Simulation summary

GGA-PBEsol run on rhombohedral Li2TaBiO6 (R3), applied [0001]–[11-20] shear of +4.5% finished: optical transition energy (median) = 5.455 eV, energy difference ΔE with respect to the unstrained lattice = 6.576 meV per atom, τ = 4.236 GPa